Simulation summary

- Al6As5Sb [#25], V_Al⁰ (site 3 of 4), relative to the pure elements, supercell of 72 atoms: r2SCAN (remark: doubtful) E_form 4.4 eV
- GaNbO4 (gallium niobate) [#109], Nb_Ga⁰, relative to the pure elements, supercell of 36 atoms: optPBE-vdW (remark: doubtful: it includes the strain energy of another functional's geometry) E_form -1.5 eV
- (100) BaLaBi surface [#139], t_film = 9.9 Å: r2SCAN work function φ 2.4 eV
- Sc4TaP3N2 [Imm2]: MACE-MPA-0 (machine-learned potential) (remark: doubtful: the cell and its end members may not have kept one structure) Sc4TaN5–Sc4TaP5 mixing energy (Immm endmembers as reference) 247.1 meV/atom